First-principles data

r²SCAN+SOC gives a substitutional Lu impurity at the Nb site in Nb4O5 (No. 137) (1 out of 16) (remark: doubtful: it includes the strain energy of another functional's geometry) a substitution energy E_sub of -1.38 eV.

r2SCAN predicts that a substitutional Br impurity at the Te site (2-fold site) in Al5Sb3Te3 (No. 6) (1 out of 9) (remark: doubtful) has a substitution energy E_sub of 0.14 eV.

LDA gives a substitutional Mn impurity at the Pt site in NaPt3O4 (No. 223) (1 out of 12) (remark: doubtful: it includes the strain energy of another functional's geometry) a substitution energy E_sub of -1.89 eV.

r²SCAN+D3(BJ) predicts that a substitutional Sb impurity at the Ge site (3-fold site) in Hf2Ge3SiN8 (No. 8) (1 out of 6) has a substitution energy E_sub of 2.02 eV.